First-principles data

At the r²SCAN-D4/SMD//B3LYP-D4 level, the HF-containing peracetic acid (aq) oxidation of the Si-Ge bond of SiH2(OH)-GeH3 (SiGe cluster model) (3 additional explicit water molecules, 1 M preassociated etchant, stepwise oxidation) (remark: this method missed its lab check; the change with temperature is unreliable; ωB97M-V's barriers for Ge and SiGe are far above those from measured etch rates) shows a log10(k_Eyring/s⁻¹) per bond at 80 °C with 1 mol/L pre-associated etchant of 1.8.
At the rev-vdW-DF2 level, Cu(P(CH3)3)Cp adsorbed on Al-terminated θ-CuAl2(001) precovered with 6.6 CH3 per nm² (lateral cell area: 1.83 nm²) (remark: this method missed its lab check on clean surfaces; it binds differently on the clean surface) shows a coverage-induced change in adsorption energy from the clean surface (positive if weaker) of 1.15 eV.
According to r²SCAN+rVV10, a single Cl adatom on Cu(110) has a closest Cu separation at the energetically most favourable adsorption site of 2.25 angstrom, a height h at the preferred adsorption site, above the top atom of the clean surface of 1.96 angstrom, a q_Bader at the most stable adsorption site of -0.58 e and a Hirshfeld spin moment (absolute value) of the adsorbed atom at its global-minimum adsorption site of 0.00 μB.
According to RPBE on rescaled r²SCAN geometries, an unsupported (112) film with a thickness of 0.61 nm, made of tetragonal diplatinum silicide [I4/mmm, tetragonal] (thickness of 3 atomic planes) (remark: not checked against measurements) has an energy ΔE above the bulk crystalline phase (T = 0 K) of 0.369 eV per atom and an excess energy per unit nominal surface area at 0 K of 1.14 J m-2.